Simulation summary

With r²SCAN, we obtain for F bulk diffusion in Mo (bcc) (remark: this method missed its lab check) a relative energy of substitutional F, referenced to the most stable F state there of 0.00 eV and a relative stability of the F interstitial (energy above the lowest-energy F state there) of 0.35 eV.